Calculations on AcKSe2 (R-3m) with TM yield a calculated electronic band gap of 2.48 eV.
Calculations on Ca2Cu3Ga (Cm) with PET-OMat-S (machine-learned potential) yield a softest optical mode frequency at q = 0 (negative if unstable) of 95.80 1/cm.
With HISS, we obtain for Ti6CoCuRh4 (I4/mmm, tetragonal) (remark: doubtful) a magnetic moment of 0.47 μ_B/atom.
Calculations on CsCaCO3F (P-6m2, hexagonal) with SevenNet-0 (machine-learned potential) yield a C44 of 17.01 GPa, a Hill-averaged Poisson ratio of 0.333, a polycrystalline longitudinal elastic wave velocity vl of 4.431 km/s, a transverse wave speed cT in a polycrystalline solid of 2.215 km/s and a Debye temperature derived from elastic moduli of 288.8 K.
With r2SCAN, we obtain for Hg2Zn3S2Te3 (R3m, rhombohedral) (+1% biaxial strain in the (10-10) plane) (remark: without LO-TO splitting) a maximum zone-center phonon frequency (no LO-TO splitting) of 312 1/cm.
Calculations on ZnAl2SeS3 (Cm) with r2SCAN+D3(BJ)-ATM yield a mean clamped-ion dielectric constant of 4.966 and a mean long-wavelength refractive index of 2.228.
Calculations on Ca3Sc2O6 (I4/mmm) (at 6 GPa) with HSE06 yield a calculated direct band gap of 4.543 eV.
With GLLB-SC, we obtain for Ba2SF2 (P-3m1, trigonal) (remark: doubtful) a harmonic average of the effective mass of holes over crystal directions of 3.190 mₑ.
Calculations on CsMg4Bi3 (P4/mmm, tetragonal) with AM05 (remark: without LO-TO splitting) yield a maximum zone-center phonon frequency (no LO-TO splitting) of 256 1/cm.
With PBEsol, we obtain for Li2BaSe2 (I4/mmm, tetragonal) (remark: doubtful) an electron effective mass of 0.43 mₑ.
With optB86b-vdW, we obtain for AlB3As4 (Cm, monoclinic) (remark: doubtful: it includes the strain energy of another functional's geometry) a formation energy per atom of 0.03 eV atom⁻¹.
Calculations on Li2In2S3Se (C2, monoclinic) with r2SCAN yield a V/N of 23.7 Å³/atom.
Calculations on Ga2Te5 (I4/m) with HSE06 (remark: without LO-TO splitting) yield a maximum zone-center phonon frequency (no LO-TO splitting) of 237 1/cm.
With HISS, we obtain for Ti2NiSi (P4/mmm, tetragonal) (on the lattice of V2NiSi) a magnetic moment of 0.56 μ_B/atom.
With SCAN, we obtain for LaPtGa2Al (Imm2, orthorhombic) (remark: doubtful: it includes the strain energy of another functional's geometry) a formation energy per atom of -1.05 eV atom⁻¹.
With DD-RSH-CAM, we obtain for Sr2ZnTe2F2 (P-4m2, tetragonal) (+2.4% biaxial strain in the (100) plane) a calculated electronic band gap of 2.85 eV.